{"formula": "intermetallic ZrTa2Ir2Ga2", "sg": "R-3m, no. 166", "case": "(10-11) surface plane, film 11.1 angstroms in thickness", "xc": "HSE", "remark": "doubtful: it includes the strain energy of another functional's geometry", "surface energy [J/m2]": 2.45}
{"formula": "HfSeHBr", "case": "neutral Hf vacancy in a sheet, 36-atom cell", "xc": "HISS", "remark": "doubtful", "ionization energy [eV]": 6.88}
{"formula": "intermetallic CaLaYAg", "sg": "P4mm, no. 99", "xc": "optB88-vdW", "density of states within about 0.2 eV of the Fermi level [states/eV per atom]": 1.252}
{"formula": "Cu2SiSeTe2", "sg": "Cmc21, no. 36", "case": "(010) surface plane, film 10.5 angstroms in thickness", "xc": "r²SCAN", "ionization energy [eV]": 4.90}